Formula, Symmetry, System, Method, Remark, net magnetization [μ_B/atom]
Pd3Ni3Mn2N2, P4mm, on the lattice of Pd3Ni3Zn2N2, DFT (PBE), -, 1.0
TaFePtNi, P4mm, -, DFT (PBEsol), -, 0.9
orthorhombic K2MnGe2O6, No. 20, -, PBE+U, -, 0.5
tetragonal Zr10NiSnAs4, No. 97, -, DFT (PBE), -, 0.0
tetragonal ScVZn2, No. 123, shear strain of +1.2% between the [100] and [001] directions, DFT (PBEsol), -, 0.4
rhombohedral CaMn4O8, No. 166, "under biaxial strain of +1% in the (0001) plane, other dimensions fixed", DFT (PBEsol), -, 0.8
rhombohedral copper metastannate, No. 155, -, DFT (PBEsol), -, 0.2
tetragonal TiW3Co8, No. 115, -, DFT (PBE), -, 0.2
orthorhombic Pt5Co3Al8, No. 47, -, DFT (PBE), -, 0.2
cubic Fe2HgCd, No. 225, -, DFT (PBE), not the ground state, 0.0
Fe2CoNi, Pmm2, +2.4% shear strain between [001] and [010], DFT (PBE), -, 1.8
hexagonal ScMn4AlO7, No. 194, -, DFT (r2SCAN), -, 0.0
tetragonal MnFe6Pd, No. 123, -, DFT (PBE), -, 2.3
monoclinic TaTi2VO8, No. 8, -, DFT (PBEsol), -, 0.2
orthorhombic Mn2CoNi5, No. 47, -, SCAN, -, 1.5
monoclinic V3MnAs2, No. 6, -, DFT (PBE), -, 0.3
rhombohedral Li2MnV3O8, No. 166, at a pressure of 2 GPa, LAK, -, 0.6
monoclinic Cr2GaAs, No. 4, -, DFT (r2SCAN), -, 0.9
rhombohedral HfVO4, No. 166, -, HSE03, -, 0.2
orthorhombic Fe4Co, No. 69, shear strain of +2.25% between the [100] and [010] directions, DFT (PBEsol), -, 2.2
orthorhombic FeZrN2Cl, No. 22, -, vdW-DF-C09, -, 0.0
trigonal CrVP2, No. 164, in the CrVAs2 lattice, DFT (PBE), -, 0.9
B2 iron monoaluminide, -, -, vdW-DF-cx, -, 0.3
orthorhombic GdFePt, No. 74, +2.4% (001) biaxial strain, DFT (PBE), -, 3.1